DFT results

We ran HSE06 on r2SCAN geometries on an O atom (bonded to 2 Ga at 1.81 to 1.82 Å) in amorphous In-Ga-Zn oxide (In:Ga:Zn = 1:3:2) (defect-free, quenched sample 5) (remark: such values missed their lab check; a learned potential made the glass; the sign means little, as η is near 1) and found that its electric quadrupole coupling constant C_Q of the O-17 nucleus is -5.37 MHz. When polar orthorhombic (Pca21) ZrO2 with Al on 6.25% of the cation sites and compensating vacancies on 1.56% of the O sites ((001) film at +1% biaxial strain, one quasi-random Zr30Al2O63 cell, uniform polarization reversal with oxygen crossing the cation planes, through Pbcm) is calculated with r2SCAN+rVV10 (remark: not checked against measurements), the polarization reversal barrier is 143.0 meV per formula unit, the energy of the switched state relative to the initial state, with the dopant sites unchanged is 14.7 meV per formula unit and the spontaneous polarisation along c, taken as half the switched charge is 74.9 μC/cm².